hydroxylated monoclinic HfO2(-111), with 2.3 terminal OH and 2.3 bridging OH per nm², reaction O-H* + O-ZrCl3* → (O)2ZrCl2* + HCl (later ligand exchange; following O-H* + ZrCl4 → O-ZrCl3* + HCl; the grafted Zr is bonded to two O and one OH of the surface), 1.31 nm² cell by r2SCAN+rVV10 (remark: charges from the smooth valence density) => Bader charge Q_B (reacting Hf, TS) 2.61 e, Bader charge Q_B (reacting O, TS) -1.32 e, Bader charge Q_B (reacting H, TS) 0.41 e, Bader charge Q_B (reacting Zr, TS) 2.46 e, Bader charge Q_B (reacting Cl, TS) -0.42 e